Simulation summary

Task: estimate the r2SCAN+rVV10 result for KLiCuBr3 (C2/m).
Answer: b-axis hole effective mass 9.6 m₀, hole eff. mass (2° from c) 9.8 m₀ and hole effective mass at 2 degrees from the direction perpendicular to the bc plane 31 m₀

Q: What does r2SCAN give for La3Pt2Si2N3 (I4/mmm)?
A: The C_abs/V of a small sphere in water (400–700 nm) is 14 μm²/μm³ and the C_abs/V of a small sphere in water (700–1350 nm) is 11 μm²/μm³.

Q: What does r2SCAN give for Sc3IrAg (Cmcm)?
A: The net spin moment is 0.25 μB per atom.

Q: What does r2SCAN give for YAu4Zn3 (R-3m)?
A: The CIE 1976 lightness is 86, the a* (CIELAB colour) is 6, the CIE 1976 b* coordinate is 6 and the colour coordinate C* (CIELAB) is 8.